Simulation summary

HSEsol gives Be2HP (space group Cmcm) a net magnetic moment μ of 0.0 μ_B/atom.
DFT-PBEsol gives SrPt3Si (space group P4mm) a mean atomic volume of 18 Å³/atom.
DFT-r2SCAN predicts that Ba3Zn2Ge4 (space group P-62m) has a density ρ of 5.60 g cm⁻³, an E_hull (compound itself excluded from the hull) of -8 meV/atom, a cohesion energy of 3.35 eV per atom and a N(EF) of 0.38 per eV per atom.
r²SCAN+DMFT at 600 K with no U on the anions, paramagnetic, from the conductivity under 0.5 eV predicts that O8Sr3Ti3 (space group Pmma) has a ħω_p (DMFT, σ(ω) integrated from 0 to 0.5 eV) of 2.59 eV.
DFT-r2SCAN predicts that O12Rb2Sb2UW (space group Pmc21) has a ΔHf of -2.3 eV per atom.
DFT-r2SCAN gives the (100) surface plane of AlAs3CdSi (space group P21) an E_surf of 0.6 J/m^2.
DFT-r2SCAN predicts that Tb2Fe12As7 (space group P-6) has a density ρ of 8.03 g cm⁻³, an E_hull (compound itself excluded from the hull) of 94 meV/atom and a N(EF) of 0.52 per eV per atom.
Boltzmann equation in r²SCAN predicts that Y2Sc2Te3Se2S2 (space group P2/m) has a wave-like tunneling fraction of the lattice thermal conductivity at 300 K from the Boltzmann transport equation with r2SCAN of 4.75 %, a lattice thermal conductivity anisotropy ratio κ_max/κ_min at 300 K (BTE, r2SCAN) of 3.67, a κ_lat along the lowest-conductivity axis (T = 300 K, BTE, r²SCAN) of 1.00 W/(m·K), a r2SCAN BTE mode-averaged phonon linewidth normalized by frequency at 300 K of 2.37 % and an orientation-averaged phonon thermal conductivity at 300 K from r²SCAN Boltzmann transport calculations of 2.64 W/(m·K).
r²SCAN+rVV10 gives the (10-11) surface plane of HP-bismuth(III) oxide an E_surf of 0.6 J/m^2.
DFT-r2SCAN gives AgK2LiSeTe (space group P4/nmm) a ΔHf of -1.1 eV per atom.
DFT-r2SCAN predicts that TaTc (space group Pm-3m) has an avg. imaginary dielectric constant from band-to-band transitions (800–2500 nm) of 8.3, a spectrally averaged (700–1350 nm) volume-normalised absorption of a small nanosphere in water of 2.7 μm² per μm³ and a spectrally averaged (400–700 nm) volume-normalised absorption of a small nanosphere in water of 6.8 μm² per μm³.
r²SCAN+rVV10 gives As2MgZn2 (space group I41/acd) a density ρ of 4.81 g cm⁻³, an E_hull (compound itself excluded from the hull) of 39 meV/atom and a cohesion energy of 2.65 eV per atom.
r²SCAN, harmonic gives AsCuGeSe (space group R3m) a highest phonon frequency calculated with r2SCAN of 295 cm^-1, a r2SCAN frequency of the softest cell-doubling mode (imaginary shown as negative) of 44 cm^-1, a ratio of the frequencies just above and just below the lowest phonon gap in r2SCAN (1 for a gapless spectrum) of 1.08, a single-axis r.m.s. atomic displacement √⟨u²⟩ of Ge at T = 0 K (r2SCAN meta-GGA) of 0.0417 Å, an average vibrational frequency of Ge (r2SCAN) of 179 cm^-1 and a mean force constant of Ge (r2SCAN) of 164 N/m.
DFT-r2SCAN gives BGaP2 (space group I-42d) a calculated band gap of 1.2 eV.
DFT-PBEsol gives the (201) surface plane of ordered In0.5Ga0.5 (space group P4/mmm) an E_surf of 0.5 J/m^2.
r²SCAN's bands fitted to HSE06's (with spin-orbit coupling) gives Cu6HfITaTe7 (space group R3m) (temperature: 300, bands: hse06, carriers: electrons, doping: 19) a HSE06+SOC band gap of the bands used of 1.73 eV.
optB86b-vdW predicts that Bi2Tl (space group P6/mmm) has a density ρ of 10.94 g cm⁻³ and a N(EF) of 0.503 per eV per atom.
Experimentally, Bi2O2(TeO3) (smirnite, Aem2) has a refractive index of 2.36 (at 589 nm, middle principal value). r²SCAN, of the electrons alone, at long wavelengths gives Bi2O2(TeO3) (space group P1) a double refraction of 0.095 and a refractive index of 2.287.
DFT-PBEsol predicts that Cu2In2Pd5 (space group Cmcm) has a minimum eigenvalue of the electron-phonon resistivity tensor ρe-ph at 300 K of 3.48 μΩ-cm, a ratio of the largest to the smallest principal resistivity of 1.40, an electron-phonon resistivity at 77 K in the Ziman approximation of 0.75 μΩ-cm, a temperature coefficient of resistivity (TCR) due to electron-phonon scattering at 300 K of 0.353 % per K, a τ_Drude(300 K) of 33.6 fs and a plasma frequency (PBEsol) of 5.90 eV.
rev-vdW-DF2 predicts that Sn2SbTe (space group P4/mmm) has a ΔHf of -0.1 eV per atom.
MS2 predicts that DyNO2Ti (space group Pna21) (remark: 4f levels left out) has a calculated smallest direct gap of 2.02 eV.
Boltzmann transport with scattering in proportion to the density of states (r²SCAN's bands fitted to HSE06's, with spin-orbit coupling) predicts that GePtTe (space group Pca21) (temperature: 300, bands: hse06, doping: 19) has a thermopower at n = 10¹⁹ cm⁻³ and T = 300 K with a scattering rate proportional to the density of states of -136 μV/K and a thermopower at 300 K for 10¹⁹ cm⁻³ hole doping with a scattering rate proportional to the density of states of 130 μV/K.
optB86b-vdW gives Al2Ge (space group P-3m1) a density ρ of 4.06 g cm⁻³, an E_hull (compound itself excluded from the hull) of 118 meV/atom and a N(EF) of 0.42 per eV per atom.
DFT-r2SCAN gives Al2Co4O9 (space group P-3c1) a ΔHf of -2.0 eV per atom.
r²SCAN+rVV10 predicts that Hg3In6P7Se2 (space group Imm2) has a G-modulus of 21 GPa and a Young's modulus of elasticity of 56 GPa.
DFT-HSE06 gives AgAlAsFO4 (space group Pnna) a calculated band gap of 4.0 eV.
DFT-PBEsol predicts that the (103) surface plane of Co2Si2Y (space group I4/mmm) (spin polarization neglected) has a WF of 4.2 eV.
r²SCAN+rVV10 gives Ca2MgTe3 (space group R-3m) a net magnetic moment μ of 0.0 μ_B/atom.
r²SCAN+rVV10 gives Cs2HfTe4Zn (space group C2/c) a net magnetic moment μ of 0.0 μ_B/atom.
r²SCAN, from the optical spectrum predicts that GeMnPt (space group Pnma) (wavelength: 633, thickness: 10) has a free-carrier plasma energy of 3.00 eV.
r²SCAN+rVV10 gives ordered InAs0.25P0.75 (space group P-43m) a ΔHf of -0.3 eV per atom.
Boltzmann transport at a constant relaxation time (r²SCAN's bands fitted to HSE06's, with spin-orbit coupling) predicts that BiS4Tl (space group Pcca) (temperature: 900, bands: hse06, doping: 19) has a CRTA Seebeck coefficient α at 900 K for 10¹⁹ cm⁻³ electron doping of -376 μV/K, an electron conductivity effective mass at 900 K and a carrier concentration of 10¹⁹ cm⁻³ of 0.48 m₀, a Fermi surface complexity factor at an electron concentration of 10¹⁹ cm⁻³ and 900 K of 2.3, a maximum n-type power factor at 900 K (τ = 10 fs) of 29.6 μW/(cm K²), an n-type PF_max (best axis, 900 K, τ = 10 fs) of 35.2 μW/(cm K²) and an n-type power factor anisotropy at 900 K (best-axis peak over worst-axis value at the same doping) of 1.5.